PBEsol gives hcp Ru (20$\bar{2}$1)[1$\bar{2}$10] symmetric tilt grain boundary containing Ag (one impurity atom per 0.72 nm²) (remark: the same calculation in r2SCAN missed its lab check) a solute binding energy at the most stable site relative to a substitutional site in bulk Ru, negative if bound of -0.97 eV.